Simulation summary

Crystal	Symmetry	Theory	Result
La7Rh6	P6_3/m, No. 176	r²SCAN	net magnetic moment μ 0.00 Bohr magnetons per atom
MgNi2	Fd-3m, No. 227	r²SCAN	density 6.14 g/cm³; E_hull (compound itself excluded from the hull) 5 meV atom⁻¹; energy of cohesion 3.83 eV/atom; density of states at the Fermi level 0.80 per eV per atom
BiAs3O6	P21	HSE	calculated energy band gap 3.87 eV
Li2Ga2Ge2Si8Se3	P-3m1, No. 164	HSE	calculated min. direct gap 0.39 eV